Computed values

a-SiO2 with an OH site density of 4.1 sites/nm², reaction [C6H14Si]H* + RuO4 → [C6H14Si]ORuO2(OH)* at a full inhibitor layer of butyl(dimethylamino)dimethylsilane (bound by SiMe2(nBu)(NMe2) + H* → SiC6H15* + C2H7N; 2.1 per nm²), less one molecule per cell,, 1.45 nm² of surface per supercell by HSE06-D3(BJ)//r2SCAN+rVV10 (remark: not checked against measurements; one patch of a glass that a learned potential made; the slab has a lower form) → TS energy relative to separated reactants 0.58 eV, activation energy from the adsorbed state 1.15 eV, ΔE_rxn (separated reactants → adsorbed products) -1.78 eV
bare W(110), reaction Hf(NMe2)4 → C8H23HfN4* + H* (by C-H scission; Hf(NMe2)4 = tetrakis(dimethylamido)hafnium) at a full inhibitor layer of benzotriazole (bound by benzotriazole → C6H5N3*; 2.0 per nm²), 1.48 nm² cell by optB88-vdW//r2SCAN+rVV10 (remark: not checked against measurements) → TS energy relative to separated reactants -0.33 eV, activation energy from the adsorbed state 0.92 eV, change in transition-state energy due to the inhibitor (inhibited − uninhibited, most favorable site on each) 2.60 eV, ΔE_rxn (separated reactants → adsorbed products) -0.71 eV
clean Ru(0001), reaction Ru(dmbd)(CO)3 → C9H9O3Ru* + H* (by C-H scission; Ru(dmbd)(CO)3 = tricarbonyl(2,3-dimethylbutadiene)ruthenium) at a full inhibitor layer of pyridine (bound by pyridine → pyridine*; 2.5 per nm²), 1.57 nm² of surface per supercell by r2SCAN+rVV10 (remark: not checked against measurements) → TS energy relative to separated reactants 1.13 eV, activation energy from the adsorbed state 1.90 eV, change in transition-state energy due to the inhibitor (inhibited − uninhibited, most favorable site on each) 4.99 eV, ΔE_rxn (separated reactants → adsorbed products) 0.53 eV
a-Si3N4 slab terminated by NH2 (4.3 nm⁻²) and NH (4.3 nm⁻²), reaction [C2H3O2]* + Hf(OtBu)4 → OtBu* + [C2H3O2]Hf(OtBu)3 (Hf(OtBu)4 = tetrakis(tert-butoxo)hafnium) at a full inhibitor layer of acetic acid (bound by AcOH + NH2* → C2H3O2* + NH3; 4.3 per nm²), 1.16 nm² of surface per supercell by rev-vdW-DF2//r2SCAN+rVV10 (remark: not checked against measurements; a higher saddle may lie on the way; from a constrained structure, not a true saddle; its edge-sharing tetrahedra may be unusually reactive; one patch of a glass that a learned potential made; the slab has a lower form) → TS energy relative to separated reactants 2.04 eV
a-Al2O3 with an OH site density of 7.2 sites/nm², reaction [C6H6N]* + Ru(tmm)(CO)3 → [C6H6N]Ru(tmm)(CO)2* + CO (Ru(tmm)(CO)3 = tricarbonyl(trimethylenemethane)ruthenium) at a full inhibitor layer of aniline (bound by aniline + OH* → C6H6N* + H2O; 4.5 per nm²), less one molecule per cell,, 1.11 nm² of surface per supercell by r2SCAN+rVV10 (remark: not checked against measurements; an unconfirmed saddle; one patch of a glass that a learned potential made; the slab has a lower form) → TS energy relative to separated reactants 1.27 eV, activation energy from the adsorbed state 1.79 eV
amorphous HfO2 with 6.7 OH per nm², reaction O-H* + HfI4 → O-HfI3* + HI at a full inhibitor layer of (dimethylamino)trimethylsilane (bound by SiMe3(NMe2) + H* → SiC3H9* + C2H7N; 2.5 per nm²), 1.19 nm² cell by rev-vdW-DF2//r2SCAN+rVV10 (remark: not checked against measurements; one patch of a glass that a learned potential made) → TS energy relative to separated reactants 0.85 eV, activation energy from the adsorbed state 1.39 eV, change in transition-state energy due to the inhibitor (inhibited − uninhibited, most favorable site on each) 2.58 eV, ΔE_rxn (separated reactants → adsorbed products) -0.58 eV, energy of the separated products relative to the separated reactants -0.24 eV